First-principles data

Formula  Space group  System  Functional  Density of states within about 0.2 eV of the Fermi level [states/eV per atom]  Mean Fermi velocity [10⁵ m/s]  Spin polarisation near the Fermi level [%]  Largest spin moment on one atom [μB]  Energy relative to the unstrained cell [meV/atom]  Mean in-plane stress, positive in tension [GPa]
CoCu  P-6m2, #187  under biaxial strain of +2.25% in the (10-10) plane  PBEsol  1.018  3.166  -65.79  1.611  9.488  6.515